Within DFT-r2SCAN, HfIrGa5 (P4/mmm) is found to have an enthalpy of formation of -0.45 eV atom⁻¹.

monoclinic Zr2TiC2 (C2/m) was studied in DFT-r2SCAN, where its enthalpy of formation equals -0.88 eV atom⁻¹.